Simulation summary

r2SCAN predicts that the Si-N pair (Si on Ru's site and interstitial N) in Ru (space group P63/mmc) (96-site supercell, 1.71 Å apart, sharing no host neighbours, N beside 4 Ru) has a closest N-Ru contact of 2.04 angstrom.